According to B3LYP-D4/C-PCM with no outer waters, [Hg(C10H12N2O8)(H2O)]2- in aqueous media (distorted capped trigonal prismatic, singlet, ligand bound by 2 amine N and 4 carboxyl O; ligand, in any protonation state: ethylenediaminetetraacetate) has a shortest Hg–O(carboxyl) bond length of 2.370 Å, a maximum Hg–O(carboxyl) bond distance of 2.652 Å, a r(Hg–N_amine) of 2.442 Å and a Hg–OH2 bond length of 2.662 Å.